Computed values

## Pd3Ni2 [C2/c, no. 15], magnetic ordering: ferromagnetic
PBEsol results
mean density of states in a window of roughly ±0.2 eV centred on EF: 1.561 states/eV per atom
spin polarization near the Fermi level: -76.05 %
highest spin moment of any atom: 0.864 Bohr magnetons

## A15 Mo3Sn [Pm-3n]
v2-sregTM results
mean density of states in a window of roughly ±0.2 eV centred on EF: 0.576 states/eV per atom

## CaIn2Sb [P4/mmm, no. 123], P = 1.5 GPa
HISS results
mean density of states in a window of roughly ±0.2 eV centred on EF: 0.393 states/eV per atom
mean Fermi speed: 7.984 10⁵ m/s

## Ir2AgCu3Al2 [R3m, no. 160], -1% equibiaxial strain in (0001)
r2SCAN results
mean density of states in a window of roughly ±0.2 eV centred on EF: 0.405 states/eV per atom
strain energy per atom: 3.506 meV/atom
mean in-plane stress σ∥ (positive = tensile): -4.014 GPa

## BaCuSO [Pmmm], -0.75% uniaxial strain along [001]
vdW-DF3-opt2 results
mean density of states in a window of roughly ±0.2 eV centred on EF: 0.417 states/eV per atom
mean Fermi speed: 4.291 10⁵ m/s
strain energy per atom: 0.180 meV/atom
uniaxial stress σ (positive in tension): -0.316 GPa

## AmOBr [P4/nmm, no. 129]
rev-vdW-DF2+SOC results
remark: doubtful
mean density of states in a window of roughly ±0.2 eV centred on EF: 1.201 states/eV per atom

## NbTi2SiC4 [P3m1]
SCAN results
mean density of states in a window of roughly ±0.2 eV centred on EF: 0.440 states/eV per atom

## ScAgLi2 [Fm-3m, no. 225], same cell size and shape as ScAgZn2
HSE06 results
mean density of states in a window of roughly ±0.2 eV centred on EF: 0.952 states/eV per atom

## WMo [Cmm2]
r2SCAN results
mean density of states in a window of roughly ±0.2 eV centred on EF: 0.504 states/eV per atom

## Hf3Ti3CoSeS [P-6], +1.6% biaxial strain in the (0001) plane
r2SCAN+SOC results
mean density of states in a window of roughly ±0.2 eV centred on EF: 0.563 states/eV per atom
strain energy per atom: 6.729 meV/atom
mean in-plane stress σ∥ (positive = tensile): 3.590 GPa

## TiSiGe [Amm2, no. 38], +0.75% equibiaxial strain in (010)
HSE06 results
mean density of states in a window of roughly ±0.2 eV centred on EF: 0.173 states/eV per atom

## Ca2CoZnO6 [C2/m]
PBEsol results
mean density of states in a window of roughly ±0.2 eV centred on EF: 0.604 states/eV per atom
spin polarization near the Fermi level: -90.15 %
highest spin moment of any atom: 1.443 Bohr magnetons

## HfPtVS6 [P312, no. 149]
r2SCAN+rVV10 results
mean density of states in a window of roughly ±0.2 eV centred on EF: 0.261 states/eV per atom
spin polarization near the Fermi level: 99.76 %
highest spin moment of any atom: 1.244 Bohr magnetons

## La3Ru2Ge3 [C2/m, no. 12], -1% equibiaxial strain in (010)
r2SCAN+D3(BJ) results
mean density of states in a window of roughly ±0.2 eV centred on EF: 0.494 states/eV per atom
strain energy per atom: 2.097 meV/atom
mean in-plane stress σ∥ (positive = tensile): -1.472 GPa

## KSc2Cl6 [P-31m, no. 162], same cell size and shape as KSc2Br6
PBEsol results
mean density of states in a window of roughly ±0.2 eV centred on EF: 1.168 states/eV per atom

## PbPtN [P4_2/mmc, no. 131]
LAK results
mean density of states in a window of roughly ±0.2 eV centred on EF: 0.330 states/eV per atom

## ZrW2VC4 [C2/m, no. 12]
PBEsol results
mean density of states in a window of roughly ±0.2 eV centred on EF: 0.394 states/eV per atom

## Au5In [P2/m]
LDA (VWN) results
mean density of states in a window of roughly ±0.2 eV centred on EF: 0.309 states/eV per atom

## WFe2Ni [P4/mmm, no. 123]
r2SCAN results
mean density of states in a window of roughly ±0.2 eV centred on EF: 0.521 states/eV per atom
mean Fermi speed: 3.699 10⁵ m/s
spin polarization near the Fermi level: -39.64 %
highest spin moment of any atom: 1.754 Bohr magnetons

## Co2NiSi2 [P3m1, no. 156]
r2SCAN results
mean density of states in a window of roughly ±0.2 eV centred on EF: 0.682 states/eV per atom
spin polarization near the Fermi level: -46.59 %
highest spin moment of any atom: 1.984 Bohr magnetons

## Hf2V3Co [R-3m, no. 166], P = 5 GPa
PBEsol results
mean density of states in a window of roughly ±0.2 eV centred on EF: 0.841 states/eV per atom

## Cu3GeO4 [I-42m]
r2SCAN+rVV10 results
mean density of states in a window of roughly ±0.2 eV centred on EF: 0.563 states/eV per atom
spin polarization near the Fermi level: -96.10 %
highest spin moment of any atom: 0.327 Bohr magnetons

## NaTaF3 [Imma, no. 74], same cell size and shape as NaVF3
PBEsol results
remark: doubtful: a missing or small moment may come from starting with too little spin, or none
mean density of states in a window of roughly ±0.2 eV centred on EF: 1.018 states/eV per atom

## MgHfNi4 [F-43m, no. 216], -3.6% equibiaxial strain in (001), other strain components zero
LAK results
mean density of states in a window of roughly ±0.2 eV centred on EF: 0.612 states/eV per atom

## TaNbO4 [R3m, no. 160]
HISS+SOC results
mean density of states in a window of roughly ±0.2 eV centred on EF: 0.743 states/eV per atom

## Ba2ZrTaO6 [Fm-3m, no. 225]
LDA results
mean density of states in a window of roughly ±0.2 eV centred on EF: 0.198 states/eV per atom

## InBNSb [P3m1, no. 156]
WC results
mean density of states in a window of roughly ±0.2 eV centred on EF: 0.211 states/eV per atom

## Ba5AuZn4 [P4/mmm, no. 123], +1.5% [100] uniaxial strain
r2SCAN+rVV10+SOC results
mean density of states in a window of roughly ±0.2 eV centred on EF: 0.858 states/eV per atom

## GdC2 [C2/c, no. 15]
HSE12s results
mean density of states in a window of roughly ±0.2 eV centred on EF: 0.232 states/eV per atom
spin polarization near the Fermi level: -0.04 %
highest spin moment of any atom: 7.008 Bohr magnetons

## LuAu2 [P6/mmm]
OFR2 results
mean density of states in a window of roughly ±0.2 eV centred on EF: 0.602 states/eV per atom
mean Fermi speed: 5.946 10⁵ m/s

## TaNb3Co2Si4 [C2, no. 5]
PBEsol results
mean density of states in a window of roughly ±0.2 eV centred on EF: 0.627 states/eV per atom
shear modulus (VRH average): 138.0 GPa
aggregate Young's modulus Y (VRH): 344.1 GPa
ν_VRH: 0.246
longitudinal acoustic velocity (polycrystalline average): 7.036 km s⁻¹
shear sound speed (polycrystalline): 4.082 km s⁻¹

## TaNbTi4Mo2 [P-4m2, no. 115]
OFR2 results
mean density of states in a window of roughly ±0.2 eV centred on EF: 1.854 states/eV per atom